First-principles data

formula  space group  case  method  remark  result
Mo$_3$As  #223  -  DFT-LDA  -  E$_{form}$ -0.07 eV per atom
PbMn$_4$Nb  #216  -  HSE  -  volume per atom 18.7 Å3/atom
Ge3Se4O2  P1  +2.4% biaxial strain in the (010) plane, other dimensions held  r²SCAN  -  computed VBM–CBM gap 1.53 eV
Sn$_2$Pb$_3$S$_3$Se$_2$  #160  at 0.5 GPa  SevenNet-0 (machine-learned potential)  without LO-TO splitting  ω$_{max}$(Γ) 217 cm^-1